* shorted Mo(110)/t-Hf₀.₅Zr₀.₅O₂(100) (P42/nmc)/Mo(110) capacitor, 8 cation planes thick, ordered alloy, clamped to the polar phase's lattice, pseudocubic indices, fourfold axis in the plane along the polar phase's long axis, bcc Mo strained to fit the film, abrupt single-domain model: r²SCAN+rVV10 (remark: not checked against measurements) ΔE vs. the same capacitor with a polar film 49 meV per formula unit, part of the energy relative to the polar capacitor that comes from the two interfaces and the field -0.13 J/m²
* shorted capacitor of monoclinic (P21/c) HfO2 (001) between Ti-ended TiN(111) electrodes, 8 cation planes thick, clamped to the polar phase's lattice, twofold axis a along the polar phase's long axis, rock-salt TiN strained to fit the film, abrupt single-domain model: PBEsol on r²SCAN+rVV10 geometries (remark: not checked against measurements) ΔE vs. the same capacitor with a polar film -15 meV per formula unit, part of the energy relative to the polar capacitor that comes from the two interfaces and the field 0.37 J/m²